DFT results

ZrAgB (space group No. 160) | r2SCAN meta-GGA | interband contribution to ε2 at 0.5 eV: 72 | interband contribution to ε2 at 0.75 eV: 53 | interband contribution to ε2 at 1 eV: 68 | interband contribution to ε2 at 1.25 eV: 41 | interband contribution to ε2 at 1.5 eV: 34 | interband contribution to ε2 at 2 eV: 17
Zr4Ir3Pd (space group No. 6) | r2SCAN meta-GGA | interband contribution to ε2 at 0.5 eV: 70 | interband contribution to ε2 at 0.75 eV: 43 | interband contribution to ε2 at 1 eV: 33 | interband contribution to ε2 at 1.25 eV: 25 | interband contribution to ε2 at 1.5 eV: 22 | interband contribution to ε2 at 2 eV: 19
Pd2ZnIn (space group No. 123) | r2SCAN meta-GGA | interband contribution to ε2 at 0.5 eV: 35 | interband contribution to ε2 at 0.75 eV: 11 | interband contribution to ε2 at 1 eV: 4.9 | interband contribution to ε2 at 1.25 eV: 2.9 | interband contribution to ε2 at 1.5 eV: 2.3 | interband contribution to ε2 at 2 eV: 3.1
ZrNbMo (space group No. 107) | r2SCAN meta-GGA | interband contribution to ε2 at 3 eV: 19 | interband contribution to ε2 at 5 eV: 15
BaMg2 (space group No. 227) | r2SCAN meta-GGA | interband contribution to ε2 at 3 eV: 7.0 | interband contribution to ε2 at 5 eV: 1.7
Ti6IrTe2 (space group No. 189) | r2SCAN meta-GGA | interband contribution to ε2 at 0.5 eV: 61 | interband contribution to ε2 at 0.75 eV: 45 | interband contribution to ε2 at 1 eV: 43 | interband contribution to ε2 at 1.25 eV: 37 | interband contribution to ε2 at 1.5 eV: 29 | interband contribution to ε2 at 2 eV: 23
Ca3Mg7Pt4 (space group No. 12) | r2SCAN meta-GGA | interband contribution to ε2 at 0.5 eV: 78 | interband contribution to ε2 at 0.75 eV: 59 | interband contribution to ε2 at 1 eV: 41 | interband contribution to ε2 at 1.25 eV: 32 | interband contribution to ε2 at 1.5 eV: 24 | interband contribution to ε2 at 2 eV: 14
MgAu2In (space group Fm-3m) | r2SCAN meta-GGA | interband contribution to ε2 at 0.5 eV: 27 | interband contribution to ε2 at 0.75 eV: 46 | interband contribution to ε2 at 1 eV: 32 | interband contribution to ε2 at 1.25 eV: 40 | interband contribution to ε2 at 1.5 eV: 39 | interband contribution to ε2 at 2 eV: 18
LaRuAsN (space group No. 129) | r2SCAN meta-GGA | interband contribution to ε2 at 3 eV: 9.3 | interband contribution to ε2 at 5 eV: 8.5
CaPdSn4 (space group Cmmm) | r2SCAN meta-GGA | interband contribution to ε2 at 0.5 eV: 85 | interband contribution to ε2 at 0.75 eV: 46 | interband contribution to ε2 at 1 eV: 40 | interband contribution to ε2 at 1.25 eV: 34 | interband contribution to ε2 at 1.5 eV: 30 | interband contribution to ε2 at 2 eV: 20
Sc2TiZnO (space group No. 123) | r2SCAN meta-GGA | interband contribution to ε2 at 3 eV: 12 | interband contribution to ε2 at 5 eV: 6.9
AgCuGe2Te4 (space group No. 42) | r2SCAN+rVV10 | interband contribution to ε2 at 0.5 eV: 6.8 | interband contribution to ε2 at 0.75 eV: 6.0 | interband contribution to ε2 at 1 eV: 7.2 | interband contribution to ε2 at 1.25 eV: 8.0 | interband contribution to ε2 at 1.5 eV: 7.4 | interband contribution to ε2 at 2 eV: 6.1
SrMgPd2Ge2 (space group No. 164) | r2SCAN meta-GGA | interband contribution to ε2 at 3 eV: 5.1 | interband contribution to ε2 at 5 eV: 7.5
MgNi2Zn (space group No. 225) | r2SCAN meta-GGA | interband contribution to ε2 at 0.5 eV: 27 | interband contribution to ε2 at 0.75 eV: 24 | interband contribution to ε2 at 1 eV: 21 | interband contribution to ε2 at 1.25 eV: 20 | interband contribution to ε2 at 1.5 eV: 19 | interband contribution to ε2 at 2 eV: 13
Pd4Au4Sn (space group No. 139) | r2SCAN meta-GGA | interband contribution to ε2 at 3 eV: 12 | interband contribution to ε2 at 5 eV: 5.9
YAl2Sn2 (space group Cmcm) | r2SCAN meta-GGA | interband contribution to ε2 at 0.5 eV: 146 | interband contribution to ε2 at 0.75 eV: 112 | interband contribution to ε2 at 1 eV: 75 | interband contribution to ε2 at 1.25 eV: 54 | interband contribution to ε2 at 1.5 eV: 43 | interband contribution to ε2 at 2 eV: 27
Sc2Pd5Au5 (space group C2/m) | r2SCAN meta-GGA | interband contribution to ε2 at 0.5 eV: 62 | interband contribution to ε2 at 0.75 eV: 35 | interband contribution to ε2 at 1 eV: 28 | interband contribution to ε2 at 1.25 eV: 24 | interband contribution to ε2 at 1.5 eV: 24 | interband contribution to ε2 at 2 eV: 23
BaZn2In2 (space group No. 139) | r2SCAN meta-GGA | interband contribution to ε2 at 3 eV: 14 | interband contribution to ε2 at 5 eV: 4.6
Ba2Cu3Si5 (space group No. 72) | r2SCAN meta-GGA | interband contribution to ε2 at 0.5 eV: 90 | interband contribution to ε2 at 0.75 eV: 51 | interband contribution to ε2 at 1 eV: 29 | interband contribution to ε2 at 1.25 eV: 19 | interband contribution to ε2 at 1.5 eV: 15 | interband contribution to ε2 at 2 eV: 18
NiRhAs4 (space group No. 14) | r2SCAN meta-GGA | interband contribution to ε2 at 3 eV: 19 | interband contribution to ε2 at 5 eV: 9.8
SrAl3Ge3 (space group No. 148) | r2SCAN meta-GGA | interband contribution to ε2 at 3 eV: 14 | interband contribution to ε2 at 5 eV: 13
LaRh6Ge3Si (space group P-6m2) | r2SCAN meta-GGA | interband contribution to ε2 at 3 eV: 15 | interband contribution to ε2 at 5 eV: 9.1
Mg14ZrBi (space group No. 187) | r2SCAN meta-GGA | interband contribution to ε2 at 3 eV: 8.7 | interband contribution to ε2 at 5 eV: 1.7
Fr2EuF4 (space group I4/mmm) | r2SCAN meta-GGA | interband contribution to ε2 at 0.5 eV: 0.10 | interband contribution to ε2 at 0.75 eV: 0.08 | interband contribution to ε2 at 1 eV: 0.08 | interband contribution to ε2 at 1.25 eV: 0.11 | interband contribution to ε2 at 1.5 eV: 0.19 | interband contribution to ε2 at 2 eV: 0.37